Computed values

Q: What does r2SCAN give for non-crystalline S6Sb40Se54 (remark: a learned potential made the glass)?
A: The ε(0) is 26.8.

Q: What does r2SCAN give for amorphous Al82La18 oxide (remark: a learned potential made the glass)?
A: The ε(0) is 12.6.

Q: What does r2SCAN give for non-crystalline Si0.5Al0.25Y0.25O1.75 (remark: a learned potential made the glass)?
A: The ε(0) is 8.17.

Task: estimate the r2SCAN result for non-crystalline Ca0.4Si0.38Al0.22O1.49 (remark: a learned potential made the glass).
Answer: ε(0) 8.36

Q: What does r2SCAN give for non-crystalline Si0.5S0.3Se0.2 (remark: a learned potential made the glass)?
A: The ε(0) is 7.41.

Q: What does r2SCAN give for amorphous Hf62Sc38 oxide (remark: a learned potential made the glass)?
A: The ε(0) is 20.9.

Q: What does r2SCAN give for non-crystalline Ta0.85Ge0.1Si0.05O2.425 (remark: a learned potential made the glass)?
A: The ε(0) is 16.4.

Q: What does r2SCAN give for non-crystalline AlSrCaOxNy (Al:Sr:Ca = 72:17:11, O:N = 88:12) (remark: a learned potential made the glass)?
A: The ε(0) is 9.64.

Q: What does r2SCAN give for amorphous N38H32Si30 at 2.204 g/cm³ (remark: a learned potential made the glass)?
A: The ε(0) is 6.02.

Q: What does r2SCAN give for non-crystalline Si0.69La0.12Ca0.1Na0.09O1.705 (remark: a learned potential made the glass)?
A: The ε(0) is 7.29.

Q: What does r2SCAN give for non-crystalline Hf0.91Te0.09O2 (remark: a learned potential made the glass)?
A: The ε(0) is 17.8.

Task: estimate the r2SCAN result for amorphous Si61Sr20Al19 oxide (remark: a learned potential made the glass).
Answer: ε(0) 6.57

Q: What does r2SCAN give for amorphous As36Te39Se25 (remark: a learned potential made the glass)?
A: The ε(0) is 18.7.

Q: What does r2SCAN give for non-crystalline SiBOxNy (Si:B = 89:11, O:N = 90:10) (remark: a learned potential made the glass)?
A: The ε(0) is 4.20.

Task: estimate the r2SCAN result for non-crystalline Hf0.82Mg0.1La0.08O1.86 (remark: a learned potential made the glass).
Answer: ε(0) 19.9

Q: What does r2SCAN give for non-crystalline Zr0.52Al0.37Sc0.11O1.76 (remark: a learned potential made the glass)?
A: The ε(0) is 17.9.

Q: What does r2SCAN give for non-crystalline Ga17Se59Si24 (remark: a learned potential made the glass)?
A: The ε(0) is 8.94.

Task: estimate the r2SCAN result for non-crystalline SiOxNy (O:N = 15:85) (remark: a learned potential made the glass).
Answer: ε(0) 8.14

Task: estimate the r2SCAN result for non-crystalline In0.4Sn0.4Ga0.2O1.7 (remark: a learned potential made the glass).
Answer: ε(0) 14.6

Q: What does r2SCAN give for non-crystalline SiZrOxNy (Si:Zr = 94:6, O:N = 23:77) (remark: a learned potential made the glass)?
A: The ε(0) is 8.54.

Q: What does r2SCAN give for non-crystalline SiAlOxNy (Si:Al = 78:22, O:N = 32:68) (remark: a learned potential made the glass)?
A: The ε(0) is 7.87.

Q: What does r2SCAN give for non-crystalline In0.52Ge0.27Sn0.13Ga0.08O1.7 (remark: a learned potential made the glass)?
A: The ε(0) is 13.5.

Task: estimate the r2SCAN result for non-crystalline HfAlMgOxNy (Hf:Al:Mg = 82:10:8, O:N = 95:5) (remark: a learned potential made the glass).
Answer: ε(0) 17.8

Q: What does r2SCAN give for amorphous Hf67Y33 oxide (remark: a learned potential made the glass)?
A: The ε(0) is 19.3.

Task: estimate the r2SCAN result for non-crystalline SiBaOxNy (Si:Ba = 79:21, O:N = 36:64) (remark: a learned potential made the glass).
Answer: ε(0) 10.3

Task: estimate the r2SCAN result for non-crystalline Si0.46Al0.37P0.12Zr0.05O1.875 (remark: a learned potential made the glass).
Answer: ε(0) 4.98

Q: What does r2SCAN give for non-crystalline Hf0.42Te0.58O2 (remark: a learned potential made the glass)?
A: The ε(0) is 16.9.

Task: estimate the r2SCAN result for non-crystalline Hf0.6Ba0.35Sc0.05O1.625 (remark: a learned potential made the glass).
Answer: ε(0) 17.4

Q: What does r2SCAN give for amorphous Hf48Al21Ge19Zr12 oxide (remark: a learned potential made the glass)?
A: The ε(0) is 16.0.

Task: estimate the r2SCAN result for non-crystalline Hf0.59Si0.23Y0.18O1.91 (remark: a learned potential made the glass).
Answer: ε(0) 14.0

Q: What does r2SCAN give for non-crystalline Ti0.67Nb0.27Ta0.06O2.165 (remark: a learned potential made the glass)?
A: The ε(0) is 26.6.

Task: estimate the r2SCAN result for non-crystalline Zn0.36Sn0.31In0.2W0.13O1.67 (remark: a learned potential made the glass).
Answer: ε(0) 15.4